| crystal | case | functional | remark | result |
|---|---|---|---|---|
| hydroxylated monoclinic HfO<sub>2</sub>(-111) slab carrying 2.3 bridging and 2.3 terminal OH groups per square nanometer | band of the antisymmetric C-H stretch of CH3 bonded to C (3 modes per cell) at the reacting site after the step O-H* + AlEt3 → O-AlEt2* + C2H6, A<sub>cell</sub> = 1.3 nm² | r²SCAN+rVV10 | the product may have lower forms | bond length averaged over the stretching bonds 1.096 Å; Cartesian interatomic force constant along the bond 29.0 eV/Å² |
| amorphous SiO<sub>2</sub> surface model (OH coverage = 4.1 nm⁻²) | band of the O-C stretch of CH3 bonded to O (mixed with the Si-O stretch of O bonded to Hf and Si; the 3rd highest in wavenumber of 3 such; 2 modes per cell) at the reacting site before the step O-H* + O-Hf(OMe)3* → (O)2Hf(OMe)2* + MeOH (earlier: Hf(OMe)4 monomer binds at O-H and loses OMe as MeOH), A<sub>cell</sub> = 1.5 nm² | GGA-PBEsol | one small patch, and a learned potential made the glass | bond length averaged over the stretching bonds 1.424 Å |
| amorphous InGaZnO<sub>4</sub> surface model (OH coverage = 6.9 nm⁻²) | band of the Si-O stretch of O bonded to Ga and Si (mixed with the Ga-O stretch of O bonded to Ga and Si; one mode per cell) at the reacting site before the step O-SiH2(NHtBu)* + H2O → O-SiH2(OH)* + tBuNH2 (earlier: SiH2(NHtBu)2 binds at O-H and loses NHtBu as tBuNH2), A<sub>cell</sub> = 1.2 nm² | rev-vdW-DF2 | one small patch, and a learned potential made the glass | bond length averaged over the stretching bonds 1.639 Å |
| clean Ru(0001) | band of the Ru-O stretch of O bonded to C and Ru (2 modes per cell) at the reacting site before the step W(CO)5* → W(CO)4* + CO* (earlier: W(CO)6 dissociates at its bond to CO), A<sub>cell</sub> = 1.0 nm² | rev-vdW-DF2 | - | bond length averaged over the stretching bonds 2.202 Å |